Formula	System	Functional	Maximum directional lattice thermal conductivity at 900 K from the Boltzmann transport equation with r2SCAN [W/(m K)]	Direction-averaged phonon thermal conductivity of the isotopically pure crystal at 900 K from the Boltzmann transport equation with r2SCAN [W/(m K)]	r2SCAN BTE 4ph share of heat-carrying phonon scattering at T = 900 K [%]	Phonon MFP at 50% of cumulative κL at 900 K from the Boltzmann transport equation with r2SCAN [nm]	κph,a (900 K, r2SCAN BTE) [W/(m K)]	Lattice thermal conductivity along the b axis at 900 K (BTE, r2SCAN) [W/(m K)]
ZB gallium arsenide	temperature: 900	r2SCAN	11.80	11.86	24.3	51.5	11.80	11.80